Simulation summary

Compound; Symmetry; Method; Remark; Result
B2 Er5 F9 O6; C2/c, No. 15; DFT-HSE06; 4f levels left out; theoretical minimum direct band gap 8.08 eV
C19H24Cl2N2O9; P1; DFT-HSE06; -; "theoretical minimum direct band gap 3.93 eV; theoretical fundamental gap including spin–orbit effects 3.76 eV"